formula; symmetry; system; theory; remark; result
ordered MnCo2Si0.5Ge0.5; P4/mmm; -; GGA-PBEsol; -; energy of mixing from MnCo2Si and MnCo2Ge in the Fm-3m structure 1.048 meV/atom
MoSi2-type PdTi2; -; point defect Au_Pd, 1 in 9; HISS; doubtful: it relaxed to a cell whose proportions differ from the given one's by over 8%; density of states within about 0.4 eV of the Fermi level 0.481 states/eV per atom
IrMnRhSi; F-43m; -; HSE; -; "density of states within about 0.4 eV of the Fermi level 0.176 states/eV per atom; spin polarisation near the Fermi level 87.48 %; largest spin moment on one atom 4.087 μB"
Ag2S3Si(100); Cmc21; 5.7 Å film; HSE; -; electron affinity 3.20 eV